First-principles data

With HSE06, we obtain for the Ag3SeF2 (010) surface (Immm) (5.2 Å film) (remark: doubtful: it includes the strain energy of another functional's geometry) a surface energy of 0.2 J/m2.

With r2SCAN, we obtain for a neutral missing Pt atom (V_Pt) in Y2PtGa8 (P4/mmm) (44-atom cell) a mean outward shift of the defect site's first shell of neighbours of -0.164 Å and a largest shift of a host atom of 0.164 Å.

Calculations on Hf2W2C3Si (P63/mmc) with vdW-DF-cx (remark: doubtful: it includes the strain energy of another functional's geometry) yield a formation energy of -0.4 eV/atom.

With mBEEF, we obtain for the Sc6AlN7 (001) surface (C2/m) (13.8 Å film) a calculated smallest direct gap of 1.168 eV.

With PBEsol, we obtain for a neutral missing Au atom (V_Au) in Ba2AuSb (P4/mmm) (32-atom cell, from the pure elements) a formation energy of 0.6 eV.

With r2SCAN, we obtain for a neutral C interstitial defect (C_i) in HfVAl2 (P4/mmm) (32-atom cell, from the pure elements) a formation energy of -0.1 eV.

With MACE-MPA-0+D3(BJ) (machine-learned potential), we obtain for substitutional Bi on the S site (Bi_S) (site 1 of 4) in ordered Cd0.5Hg0.5S0.5Se0.5 (Cm) (1 in 8) a substitution energy of 1.8 eV.

With PBEsol, we obtain for CaCoNiGe2 (I-4m2) a bulk modulus of 101 GPa.

With PBEsol+D3, we obtain for BeZnS2 (Pmn2_1) an electron effective mass of 0.39 m_e.

Calculations on the SrZrSe3 (010) surface (Pnma) (3.9 Å film) with r2SCAN yield a surface energy of 0.4 J/m2.

Calculations on a neutral P vacancy (site 6 of 6) in Ga3Al5P8 (Amm2) (32-atom cell) with r2SCAN yield a calculated gap between filled and empty levels of 0.000 eV.

Calculations on a (100)-oriented slab of CaPd4In2 (about 12 Å thick (on the ordered crystal's own axes), with Sr for the outermost Ca) with HSE06 yield a density of states within about 0.2 eV of the Fermi level of 0.299 states/eV per atom.

Calculations on the Nb4W3 (0001) surface (R-3m) (6.5 Å film) with r2SCAN yield a work function of 4.1 eV.

With vdW-DF-cx, we obtain for Sb substituting for S (site 1 of 5) in Mo4S5Se3 (P3m1) (6.67% Sb) a calculated gap between filled and empty levels of 0.000 eV.

Calculations on Ruddlesden-Popper Rb3Cd2Cl7 with LDA (remark: doubtful) yield a hole mass (harmonic mean over directions) of 1.764 m_e.

With PBEsol, we obtain for KLi2AgI4 (Aem2) a density of 3.730 g/cm³, a mean distance to the nearest neighbour of 2.825 Å, a lattice constant a of 9.804 Å, a lattice constant b of 9.897 Å, a lattice constant c of 12.27 Å and a mean distance from K to its 4 nearest neighbours of 3.339 Å.